Within DFT-PBEsol, the band of the O-H stretch of hydrogen-bonded OH bonded to two Hf (the higher in wavenumber of 2 such; one mode per cell) at the reacting site after the step N-H* + HfCl4 → N-HfCl3* + HCl on amine-functionalized monoclinic HfO2(001) (3.8 bridging NH2 per nm², 3.8 bridging OH per nm²) (cell area 1.1 nm²) (remark: not checked against measurements; the product may have lower forms) is found to have an infrared intensity (per cell, field normal to the surface) of 0.7 km/mol. one Br atom on suspended single-layer hexagonal BN containing a one-ring (six-atom) vacancy with 6 edge atoms each passivated by a single H was studied in transition-state theory on rev-vdW-DF2 on r2SCAN+rVV10 geometries (remark: not checked against measurements; the atom probably desorbs more easily than it passes; rough, by a factor of ten or more; no tunnelling), where its log10 of the rate of crossing the barrier through the sheet in s⁻¹ (from where it lands, 25 °C) equals -9.3 and its log10 of the rate of crossing the barrier through the sheet in s⁻¹ (from where it lands, 400 °C) equals 2.2. the reaction IrO(EtCp)* → IrO* + (EtCp)* on Ir(100) was studied in r2SCAN+rVV10//rev-vdW-DF2 (remark: the same calculation in rev-vdW-DF2 missed its lab check; an adsorbate's ring lies on the surface, and has nearly left its metal), where its activation barrier from the adsorbed reactant equals 0.43 eV. The reaction HCl(g) → Cl(surface) + 1/2 H2(g) on Cl adsorbed on clean Co(0001), coverage 1.6 nm⁻² (0.63 nm² surface cell) was studied in r2SCAN+rVV10 (remark: this method missed its lab check), where its mean reaction energy (from zero up to this coverage) equals -1.73 eV.